Computed values

* orthorhombic Al$_2$Ga$_2$P$_3$Sb (Amm2, orthorhombic), Sn$_{\mathrm{Sb}}$, on 1 of 4 sublattice sites: PBEsol (remark: doubtful) net spin magnetization integrated over the cell 0.247 μB, maximum spin magnetic moment on a single atom 0.037 μB
* chalcopyrite GaAgS$_2$ (I$\bar{4}$2d, tetragonal), W$_{\mathrm{Ga}}$, on 1 of 10 sublattice sites: v2-sregTM net spin magnetization integrated over the cell 1.034 μB, maximum spin magnetic moment on a single atom 0.662 μB
* wadsleyite-type Zn$_2$SiO$_4$, Co$_{\mathrm{Zn}}$ (site 2 of 3), on 1 of 8 sublattice sites: PBEsol+SOC net spin magnetization integrated over the cell 2.995 μB, maximum spin magnetic moment on a single atom 2.569 μB, maximum on-site orbital magnetic moment (absolute value) 0.249 μB
* SrMg2H6 (P4/mmm), neutral H vacancy (site 3 of 3), 72-atom cell: vdW-DF (remark: doubtful: a missing or small moment may come from starting with too little spin, or none) net spin magnetization integrated over the cell 0.000 μB, maximum spin magnetic moment on a single atom 0.000 μB